Calculated properties

crystal; symmetry; system; theory; remark; surface formation energy [J m⁻²]
Ba6Mg2In(100); Fmmm, no. 69; film 6.1 angstroms in thickness; r2SCAN+SOC; doubtful: it includes the strain energy of another functional's geometry; 0.4